{"formula": "ZnCdMg2O4", "sg": "No. 123", "case": "(110) plane strained biaxially by -2%", "xc": "PBEsol", "ε_zz (z normal to the (110) plane) [%]": 1.625}
{"formula": "Cu2SrO2", "sg": "No. 141", "case": "(110) plane strained biaxially by -2%", "xc": "r2SCAN", "ε_zz (z normal to the (110) plane) [%]": 2.884}
{"formula": "ZrHfAs3Se", "sg": "No. 99", "case": "(110) plane strained biaxially by +1%", "xc": "LDA", "ε_zz (z normal to the (110) plane) [%]": -0.497}
{"formula": "niobium dioxide", "sg": "No. 141", "case": "(110) plane strained biaxially by -1.5%", "xc": "r2SCAN", "ε_zz (z normal to the (110) plane) [%]": 1.176}
{"formula": "Ru2WNb2Ta", "sg": "No. 99", "case": "(110) plane strained biaxially by -0.75%", "xc": "r2SCAN", "ε_zz (z normal to the (110) plane) [%]": 0.788}
{"formula": "MnFePtNi", "sg": "P4mm", "case": "-0.8% biaxial strain in the (110) plane", "xc": "PBEsol", "ε_zz (z normal to the (110) plane) [%]": 0.876}
{"formula": "AlB3N4", "sg": "No. 115", "case": "(110) plane strained biaxially by +3%", "xc": "r2SCAN", "ε_zz (z normal to the (110) plane) [%]": -1.990}
{"formula": "ordered Sn0.25Ge0.75", "sg": "No. 115", "case": "(110) plane strained biaxially by +2%", "xc": "PBEsol", "ε_zz (z normal to the (110) plane) [%]": -1.741}
{"formula": "Ba2TiSnO6", "sg": "P4/mmm", "case": "-1% biaxial strain in the (110) plane", "xc": "LDA", "ε_zz (z normal to the (110) plane) [%]": 0.638}
{"formula": "ordered Hf0.5Ti0.5O2", "sg": "No. 113", "case": "(110) plane strained biaxially by -2.4%", "xc": "PBE", "ε_zz (z normal to the (110) plane) [%]": 0.875}
{"formula": "chalcopyrite AIS", "case": "(110) plane strained biaxially by +3%", "xc": "PBEsol", "ε_zz (z normal to the (110) plane) [%]": -3.146}
{"formula": "TiBa3O5", "sg": "No. 140", "case": "(110) plane strained biaxially by -1%", "xc": "PBE", "ε_zz (z normal to the (110) plane) [%]": 0.919}